Calculated properties

H2S/WC(0001) (W-terminated, clean), coverage 1.14 per nm², intact
functional: rev-vdW-DF2
remark: at best metastable, as a reacted form is lower in r2SCAN+rVV10
shortest interfacial S-W bond, adsorbate S to substrate W: 2.46 Å